(100)-oriented Si slab with a 2×1 reconstruction and every dimer atom singly terminated by F, one impact of a neutral 25 eV Ar atom, incident along the normal, on a line that passes 1.31 Å from Si 2.5 Å below the top and 0.63 Å from Si 3.9 Å below the top, slab at 0 K, depths below the host's highest atom, negative above it
functional: r2SCAN molecular dynamics
remark: one trajectory, not a mean
nearest-neighbor distance of the projectile at t = 1.2 fs: 3.23 angstrom
nearest-neighbor distance of the projectile at t = 7.1 fs: 2.77 angstrom
nearest-neighbor distance of the projectile at t = 13 fs: 2.40 angstrom
nearest-neighbor distance of the projectile at t = 19 fs: 2.19 angstrom
nearest-neighbor distance of the projectile at t = 25.1 fs: 2.23 angstrom
nearest-neighbor distance of the projectile at t = 31.3 fs: 2.51 angstrom

a-Si₃N₄ with F and NH after structural rearrangement, one impact of a neutral 50 eV Ar atom, incident along the normal, on a line that passes 1.77 Å from H 0.7 Å above the top and 1.30 Å from N at the top, slab at 0 K, depths below the host's highest atom, negative above it
functional: r2SCAN molecular dynamics
remark: one trajectory, not a mean; a learned potential made the glass
nearest-neighbor distance of the projectile at t = 0.8 fs: 3.04 angstrom
nearest-neighbor distance of the projectile at t = 5 fs: 2.54 angstrom
nearest-neighbor distance of the projectile at t = 9.2 fs: 2.14 angstrom
nearest-neighbor distance of the projectile at t = 13.5 fs: 1.83 angstrom
nearest-neighbor distance of the projectile at t = 18.2 fs: 1.75 angstrom
nearest-neighbor distance of the projectile at t = 23.7 fs: 1.55 angstrom

bare W(100), one impact of a neutral 15 eV He atom, incident along the normal, on a line that passes 0.55 Å from W at the top and 1.49 Å from W 1.5 Å below the top, slab at 0 K, depths below the host's highest atom, negative above it
functional: r2SCAN molecular dynamics
remark: one trajectory, not a mean
nearest-neighbor distance of the projectile at t = 14.3 fs: 1.74 angstrom
nearest-neighbor distance of the projectile at t = 17 fs: 2.18 angstrom
nearest-neighbor distance of the projectile at t = 22 fs: 2.72 angstrom
nearest-neighbor distance of the projectile at t = 27 fs: 3.03 angstrom
nearest-neighbor distance of the projectile at t = 29.5 fs: 3.35 angstrom
nearest-neighbor distance of the projectile at t = 34.5 fs: 3.80 angstrom

bare Pt(111) surface, one impact of a neutral 4 eV Xe atom, target at 0 K, bombarded at 45° to the normal, line of incidence 0.97 and 1.34 Å from two Pt atoms in the top surface plane, depth zero at the highest host atom, negative on the vacuum side
functional: r2SCAN molecular dynamics
remark: one trajectory, not a mean
nearest-neighbor distance of the projectile at t = 1.3 fs: 4.43 angstrom
nearest-neighbor distance of the projectile at t = 27.2 fs: 3.90 angstrom
nearest-neighbor distance of the projectile at t = 53.6 fs: 3.39 angstrom
nearest-neighbor distance of the projectile at t = 80.1 fs: 2.93 angstrom
nearest-neighbor distance of the projectile at t = 107.2 fs: 2.57 angstrom
nearest-neighbor distance of the projectile at t = 136.8 fs: 2.50 angstrom